DFT-r2SCAN run on Fe2LaGe2(001) surface (I4/mmm), terminated by half a plane of La over Ge finished: local magnetic moment of the topmost Fe atoms = 2.87 μ_B
DFT-r2SCAN run on Au4Ca3(10-11) surface (R-3), terminated by Au over Ca, Au and Ca and, on the other side, terminated by Au over Ca finished: mean surface energy γ = 0.82 J/m^2, half the trace of the mean surface stress tensor (tensile positive) = 0.7 N/m
r2SCAN+rVV10 run on GeAs2Te4(0001) surface (R-3m), terminated by Te over As finished: surface energy γ = 0.2 J/m^2
DFT-r2SCAN run on niobium diarsenide (NbAs2) (C2/m), pair of As_Nb and Nb_As antisite defects, charge: 0 (remark: ends as another defect, in which an exchanged atom lies far from the site that it was given) finished: antisite pair formation energy (nearby sites) = 4.43 eV